{"compound": "Al(CH3CH(CH2)CH3)(acac) adsorbed on Al/Ni-terminated NiAl(110)", "system": "acac: acetylacetonate", "method": "rev-vdW-DF2", "shortest Al-Ni distance (adsorbate Al, surface Ni) [angstrom]": 2.42, "shortest Al_ads–Al_surf distance [angstrom]": 3.11, "Al–C bond distance in the adsorbate [angstrom]": 1.98, "maximum C-C bond length within the adsorbate [angstrom]": 1.53, "Al–O bond distance in the adsorbate [angstrom]": 1.86, "C–O bond distance in the adsorbate [angstrom]": 1.30}